Simulation summary

RbKNa2Bi2Si2O7(CO3)2 [P1]; r²SCAN+rVV10; density: 4.76 g/cm³; energy above competing phases: 39 meV/atom; cohesive energy: 5.17 eV/atom
trigonal C3Cl2Sc2Zr2 [P-3m1, #164]; r²SCAN+rVV10; density: 4.49 g/cm³; energy above competing phases: 15 meV/atom; cohesive energy: 6.61 eV/atom; states at Fermi level: 0.13 per eV per atom
CsCdHfPSe2 [Cmcm]; r²SCAN+rVV10; density: 6.13 g/cm³; energy above competing phases: 156 meV/atom; cohesive energy: 4.04 eV/atom
monoclinic PdSSe [P2_1, #4]; r²SCAN+rVV10; density: 5.85 g/cm³; energy above competing phases: 17 meV/atom; cohesive energy: 3.72 eV/atom